## adsorbed CO on the Si/Ti-terminated (0001) surface of Ti₅Si₃, 1.44 nm² cell
r2SCAN+rVV10//rev-vdW-DF2 results
remark: not checked against measurements; run without spin, with rev-vdW-DF2's change with spin added
mean adsorption energy per adsorbate (negative if bound) (2.8 per nm²): -2.30 eV
mean adsorption energy per adsorbate (negative if bound) (4.2 per nm²): -1.91 eV

## Ga-on-Al substitution close to the Al₂O₃/GaN(0001) heterointerface, 4.8 Å into the amorphous Al2O3 from interface 1, the Ga face, (0001), of GaN against Al2O3, at a site bonded to 4 O
TASK results
remark: one site in one model; shallow levels aren't counted
stable charge across the gap of GaN: 0.00 e

## Pb2ZrTiO6 (space group R3m), Se on O's site, on the 9b site with 1 Ti + 1 Zr neighbours at a mean 2.05 Å
HSE06 hybrid DFT results
remark: a lower state may be missing; an unsure finite-size correction; the host's gap is unsure
transition level above valence band (+6/0): 1.32 eV
transition level below conduction band (+6/0): 2.60 eV

## C vacancy with added 2 H near the interface of SiO2 on the polar faces of 4H-SiC, 3.8 Å into the 4H-SiC from interface 1, the Si face, (0001), of 4H-SiC against SiO2
HSE06 hybrid DFT results
remark: one site in one model
net spin moment (charge state +1): 1 μB
largest Hirshfeld spin of one atom, on Si (charge state +1): 0.22 μB

## Ga-Zn-O in the amorphous phase (Ga:Zn at. ratio 5:1), O atom (bonded to 3 Ga at 1.85 to 2.05 Å), defect-free, quenched sample 7
HSE06 on r2SCAN geometries results
remark: such values missed their lab check; a learned potential made the glass
quadrupole coupling C_Q of ¹⁷O: 6.00 MHz

## hafnium zirconate (space group Pc, no. 7), nearest-neighbor Sc_Hf–W_Hf pair, an ordered alloy, in its lowest form at each charge
HSE06 hybrid DFT results
remark: it may have changed its form; not checked against measurements
change in formation energy at +2% biaxial strain in the (001) plane (charge +1, Fermi level at the valence band top): -88 meV

## Hf atom dissolved interstitially in amorphous Si₃N₄, charge 0, mean over cells
r2SCAN meta-GGA results
remark: a learned potential made the glass
Bader charge of Hf (at the transition state of migration): 2.02 e
net spin moment (at the transition state of migration): 0.0 μB
distance from Hf to its nearest atom (at the transition state of migration): 2.01 Å
strain energy of the glass (at the transition state of migration): 10.93 eV

## a Ga dangling bond (backed by three N) with added SH near the interface of Al2O3 on Al0.25Ga0.75N(0001), 0.8 Å into the Al0.25Ga0.75N from interface 1, the Ga face, (0001), of Al0.25Ga0.75N against Al2O3
HISS results
remark: one site in one model; the site was built around H, so may be tight; a lower structure may be missing; the passivant also bonds to other atoms; the passivant doesn't stay bonded at the defect; the defect moves or rebonds away from this site; a nearby site is lower; a lower state of another sort isn't counted; its depth differs with its charge; not checked against measurements
binding energy (positive if bound) relative to a free SH radical (charge +1 before and after): 0.16 eV

## a-HfSiO₄, reaction Hf-O + H2S → Hf-SH + H-O of one molecule with one Hf-O bond, at one 2.06 Å bond picked as typical, with the attacked Hf bonded to 6 O, and the leaving O to 3 Hf at angles of 111° and 115° to the bond
r2SCAN+rVV10 results
remark: this method missed its lab check on reaction energies; a learned potential made the glass; other bonds change too; the search is unsure in glasses with a metal; the attacked bond doesn't fully break
reaction energy (from the free gas and the empty glass, negative if favourable): 0.91 eV

## (2×1)-reconstructed Ge(100) carrying one H on every dimer atom and 2.3 adsorbed HCl/nm², 1.28 nm² cell
rev-vdW-DF2//r2SCAN+rVV10 results
remark: a rebuilt layer, which a real surface needn't reach; r2SCAN+rVV10 missed its lab check on level shifts
shift of the vacuum level from the unmodified surface (against the potential deep in the slab): 0.59 eV

## CH₃CH₂OH* → CH₃CHOH* + H* step on an Ru(0001) slab with 3.1 Me-amd per nm² already adsorbed, 1.59 nm² cell, Me-amd: N,N'-dimethylacetamidinate
rev-vdW-DF2 results
remark: not checked against measurements
reaction energy (each species adsorbed separately): 0.36 eV

## orthorhombic Mg1 O2 Zn1 (space group Pmc2₁, no. 26), Nb_Mg defect, an ordered alloy, in the growth that favours it most, with chemical potentials relative to the elements of -2.41 eV for Nb and -2.66 eV for Mg
r2SCAN with HSE06 band edges results
remark: the host itself is unstable; the chemical potentials are unsure; not checked against measurements
formation energy with Fermi level at valence band top (charge +1): -0.03 eV

## lone Co atom adsorbed on Au(111) with both in-plane lattice constants expanded by 3%
transition-state theory on RPBE with r2SCAN+rVV10's prefactor results
remark: not checked against measurements; the prefactor is assumed, and may be tenfold off
rate per path of exchange with a surface atom (25 °C): 5.1e+09 s⁻¹
rate per path of exchange with a surface atom (100 °C): 1.9e+10 s⁻¹
rate per path of exchange with a surface atom (250 °C): 8.3e+10 s⁻¹

## Al on Zr's site near the interface of amorphous ZrO2 on amorphous Al2O3, 1.3 Å into the amorphous ZrO2 from interface 1, at a site bonded to 7 O
HSE06 hybrid DFT results
remark: one site in one model; involves a charge at which the stack's own anions bond to each other; not converged with the cell's size; this method missed its lab check; includes rebonding
mass-weighted displacement ΔQ between the charge states (+1/-1): 20.3 amu^½ Å

## theta-aluminium oxide, nearest-neighbor N_O–V_Al pair, charge -1, spin 1/2, on the Al site with 4 O at a mean 1.77 Å and the O site with 3 Al at a mean 1.79 Å, about C1 symmetry, nucleus: Al with 3 O at 1.74 to 1.78 Å and 1 N at 1.89 Å, 1.89 Å from the atom with the most spin
HSE06 hybrid DFT results
remark: this charge is never the stable one
quadrupole coupling eQVzz/h of ²⁷Al: 11.2 MHz
field-gradient asymmetry η: 0.33
net spin on the atom (in its Voronoi cell): 0.008 electrons
net s spin on the atom (in its PAW sphere): -0.002 electrons
net d spin on the atom (in its PAW sphere): 0.004 electrons

## gaseous GeH2(SiH3), name: dihydrido(silyl)germanium
G0W0@ωB97X-D3(BJ)//ωB97X-D3(BJ) results
remark: not checked against measurements
binding energy of occupied level 1 (counted from the highest, with levels of like energy grouped): 8.3 eV
binding energy of occupied level 2 (counted from the highest, with levels of like energy grouped): 10.8 eV
binding energy of occupied level 3 (counted from the highest, with levels of like energy grouped): 11.1 eV
binding energy of occupied level 4 (counted from the highest, with levels of like energy grouped): 12.2 eV
binding energy of occupied level 5 (counted from the highest, with levels of like energy grouped): 12.8 eV
binding energy of occupied level 6 (counted from the highest, with levels of like energy grouped): 13.0 eV

## Mg diffusion along the Σ5 (001) twist grain boundary in fcc Cu
RPBE results
remark: the same calculation in r2SCAN missed its lab check
migration barrier of the Mg interstitial or interstitialcy (along [310]): 0.77 eV
migration barrier of the Mg interstitial or interstitialcy (along [-130]): 0.76 eV

## Si2H6 adsorbed on Ru/Si-terminated CsCl-type RuSi(110) precovered with 14.4 Si per nm², 0.97 nm² cell
r2SCAN+rVV10//rev-vdW-DF2 results
remark: the same calculation in rev-vdW-DF2 missed its lab check on clean surfaces
adsorption energy (negative if bound): -0.35 eV

## interstitial hydrogen near the interface between HfSiO₄ and Si(001), 0.2 Å into the amorphous HfSiO4 from interface 2, the lower (001) face of Si against HfSiO4, bonded to 2 Si at charge +1, bonded to 1 Si at charge -1, Fermi level at the VBM of Si, against H2 molecules
HSE06 hybrid DFT results
remark: one site in one model; not checked against measurements
formation energy (charge +1): 0.16 eV
formation energy (charge 0): 0.64 eV
formation energy (charge -1): 1.35 eV

## monoclinic zirconium oxide, nearest-neighbor Ti_Zr–Fᵢ pair, charge -2, spin 1/2, about C1 symmetry, nucleus: F with 3 Zr at 2.21 to 2.38 Å and 5 O at 2.30 to 2.53 Å, part of the defect, 3.26 Å from the atom with the most spin
HSE06 hybrid DFT results
net spin on the atom (in its Voronoi cell): 0.003 electrons
net p spin on the atom (in its PAW sphere): 0.001 electrons

## rearranged form of hydroxylated tetragonal SrTiO3(001), SrO-ended, with OH that bridge two Sr and lattice OH, after adsorbing 5.0 HCl per nm², reaction HCl(g) → HCl(surface, split or whole), 1.21 nm² cell
(RPA+rSE)@PBEsol//r2SCAN+rVV10 results
remark: not checked against measurements; a rebuilt layer, which a real surface needn't reach; rSE may overbind here
mean reaction energy (from zero up to this coverage): -1.65 eV

## wurtzite aluminium nitride, nearest-neighbor C_N–Mg_Al pair, charge +1, spin 1/2, about C1 symmetry, nucleus: Al with 3 N at 1.86 to 1.88 Å and 1 C at 1.93 Å, 1.93 Å from the atom with the most spin
DD-PBE0 on HSE06 geometries results
remark: this charge is never the stable one
quadrupole coupling eQVzz/h of ²⁷Al: 5.61 MHz
net spin on the atom (in its Voronoi cell): 0.006 electrons

## gaseous GeCl2(OH)2
ωB97X-D3(BJ) results
dipole moment: 0.75 D

## monoclinic Al7 N8 Sc1 (space group Cm, no. 8), Moᵢ defect, an ordered alloy
r2SCAN meta-GGA results
distance from the Mo atom to its nearest neighbour, N (charge -3): 2.15 Å